Simulation summary

Task: estimate the r2SCAN result for the Sc-Pd-Cu compound Sc₃Pd₂Cu (P3̄m1).
Answer: interband part of Im ε(ω) at a photon energy of 3 eV 5.6 and interband part of Im ε(ω) at a photon energy of 5 eV 11

Q: What does r2SCAN give for lanthanum iridium phosphide (La₃Ir₄P₄) (Immm)?
A: The elastic stiffness constant C44 is 84.6 GPa, the elastic stiffness constant C55 is 75.9 GPa and the elastic stiffness constant C66 is 93.3 GPa.

Task: estimate the r2SCAN result for Co₄Ba₂Ge₃As (Amm2).
Answer: V_zz(Co) 1.69 ×10²¹ V/m², η of the EFG at Co 0.62, Co NQCC (absolute value) 17.2 MHz, highest zero-field quadrupole resonance frequency of the Co nuclei 3.54 MHz, V_zz(As) 3.66 ×10²¹ V/m² and η of the EFG at As 0.04

Q: What does r2SCAN give for the La-Co-Ni-Rh compound La₈CoNiRh₂ (Cmmm)?
A: The number of 3d electrons per nickel atom in filled states is 8.8, the occupied Ni 3d band centre relative to E_F is -2.37 eV, the number of 4d electrons per rhodium atom in filled states is 8.3 and the occupied Rh 4d band centre relative to E_F is -2.98 eV.